ωB97M-V/SMD//B3LYP-D4 run on third intermediate in the aqueous cleavage of the Si-O bond of Si(NH2)(OH)2-OSiH3 (a cluster model of silicon oxynitride) by H2F3⁻, 3 further explicit waters, etchant at 1 mol/L, associative path; at this point: adduct finished: Wiberg bond index of the Si–O bond to the leaving group = 0.40, IAO charge on the central Si atom = 1.89 e, IAO partial charge of the leaving oxygen atom = -0.89 e
r²SCAN ΔSCF on r²SCAN+rVV10 geometries run on beta-Si3N4 (0001) (clean surface), N atom (bonded to 2 C and Ta; one of 3 alike) of intact adsorbed Ta(NMe2)5, at a coverage of 0.67/nm² (remark: not checked against measurements; the surface is metastable, as it has a lower form; at best metastable, as a reacted form is lower) finished: N 1s core-level shift referenced to N with 2 C neighbours and one Ta neighbour in Ta(NMe2)5 vapour, averaged over 5 such atoms = 1.24 eV, ground-state (initial-state) contribution to the N 1s binding-energy shift relative to N bonded to 2 C and Ta in gaseous Ta(NMe2)5, averaged over 5 such atoms = 2.38 eV, relaxation contribution to the N 1s BE shift relative to N bonded to 2 C and Ta in the free Ta(NMe2)5 molecule, a mean over 5 such atoms = -1.14 eV